First-principles data

Formula; System; Method; Remark; Result
Mo_2 adsorbed on Si(100)-(2×1) with every dimer terminated as OH–Si–Si–H and all OH ends on the same side of the row; lowest-energy isomer located, incl. any surface reaction; r²SCAN+rVV10; "this method missed its lab check; an atom lies within the surface; it reacts with the surface, and a lower structure may well be missing"; "energy per atom relative to the bulk metal 2.68 eV; binding energy per atom against free atoms (positive if bound) 3.30 eV"
Ni_6 on low-temperature (α) cristobalite SiO2(101), 4.9 F·nm⁻²; best structure from the search, no reaction with the substrate; DFT (PBEsol); "the same calculation in r2SCAN+rVV10 missed its lab check; rests on an intact structure that is metastable against reacting with the surface"; "energy per atom relative to the bulk metal 2.35 eV; binding energy per atom against free atoms (positive if bound) 3.11 eV; energy to split into adsorbed clusters of 4 and 2 atoms 3.25 eV; energy to split into adsorbed clusters of 3 and 3 atoms 3.19 eV"
Co_6 on TiN(111):O, with O in all sites of the next N layer; best structure from the search, no reaction with the substrate; r²SCAN+rVV10; "this method missed its lab check; an idealized termination; the reference is hcp Co, though this method puts fcc lower"; energy per atom relative to the bulk metal 1.74 eV
Ag 2-mer on clean Ge(100) reconstructed p(2×2) with buckled dimers; best structure from the search, no reaction with the substrate; DFT (PBEsol); the same calculation in r2SCAN+rVV10 missed its lab check; "energy per atom relative to the bulk metal 0.61 eV; binding energy per atom against free atoms (positive if bound) 2.48 eV"
4-atom Ni cluster on the bare m-HfO2(-111) surface; best structure from the search, no reaction with the substrate; DFT (PBEsol); the same calculation in r2SCAN+rVV10 missed its lab check; "energy per atom relative to the bulk metal 1.72 eV; binding energy per atom against free atoms (positive if bound) 3.74 eV; energy to split into adsorbed clusters of 2 and 2 atoms 1.89 eV"
supported Rh_4 cluster on NH2- and NH-covered β-Si3N4(10-10) (4.5 and 4.5 per nm², respectively); best structure from the search, no reaction with the substrate; rev-vdW-DF2; "the same calculation in r2SCAN+rVV10 missed its lab check; may include a change of the surface itself; an atom lies within the surface"; "energy per atom relative to the bulk metal 2.38 eV; binding energy per atom against free atoms (positive if bound) 3.73 eV; energy to split into adsorbed clusters of 2 and 2 atoms 3.32 eV"
3-atom Au cluster on a free-standing MoS2 monolayer with 1/16 of the top-layer S atoms removed; best structure from the search, no reaction with the substrate; r²SCAN+rVV10; this method missed its lab check; "energy per atom relative to the bulk metal 1.03 eV; binding energy per atom against free atoms (positive if bound) 2.79 eV"
3-atom Pd cluster on Ru(0001), with a full layer of H in fcc hollows; lowest-energy isomer located, incl. any surface reaction; RPBE; "the same calculation in r2SCAN+rVV10 missed its lab check; it reacts with the surface, and a lower structure may well be missing; this method wrongly makes the bulk metal magnetic"; energy per atom relative to the bulk metal 0.31 eV